Formula; Space group; System; expt.; Method; Theoretical smallest valence-to-conduction band gap at the same k-point [eV]
Cd2GeS4; I-42m, #121; same cell size and shape as Co2GeS4; -; vdW-DF-cx; 1.772
palmierite-type strontium orthovanadate; -; -; optical gap = 3.85 eV (rhombohedral, fundamental absorption boundary, optical absorption); HSE06 hybrid DFT; 5.464